Computed values

Compound & Symmetry & System & Theory & Result & experimental value \\
\hline
ordered Mg$_{0.5}$Zn$_{0.5}$O & P3m1, trigonal & (10$\bar{1}$0) plane strained biaxially by -3% & vdW-DF-cx & hole effective mass (harmonic mean over directions) 1.222 m_0; strain energy per atom 20.14 meV per atom; mean in-plane stress σ$_∥$ (positive = tensile) -11.39 GPa & - \\
Sc2InGaSe6 & R3 & - & HSEsol & calculated energy band gap 1.61 eV & - \\
Mg$_2$ZrSiO$_6$ & R3, rhombohedral & - & MACE-MPA-0 (machine-learned potential) & bulk modulus B$_0$ 141 GPa & - \\
corundum-type V$_2$O$_3$ & - & uniaxial strain ∥ [0001]: +3%, transverse dimensions constant & GGA-PBE & maximum site-projected spin moment 1.084 μB; strain energy per atom 10.05 meV per atom; longitudinal stress in uniaxial tension (+) or compression (−) 11.32 GPa & unstrained V2O3 (R-3c): ordered moment 1.2 μB (for V) \\
Ta$_2$NiS$_5$ & Cmcm, orthorhombic & (010) plane strained biaxially by -0.5% & PET-OMAD-S+D3(BJ) (machine-learned potential) & minimum optical phonon frequency ω$_{min}$ at the Γ point (imaginary modes negative) 42.38 cm⁻¹ & - \\
HfPbGe$_2$ & P$\bar{4}$m2, tetragonal & - & PW91 & average v$_F$ 3.904 10⁵ m/s & - \\
NbSeTe & P$\bar{3}$m1, trigonal & - & PBE+D3(BJ) & mean atomic volume 23.4 Å³/atom & - \\
ordered In$_{0.5}$Al$_{0.5}$Sb & P3m1, trigonal & +1% biaxial strain in (0001), no Poisson relaxation & GGA-PBE & calculated minimum direct band gap 0.353 eV & - \\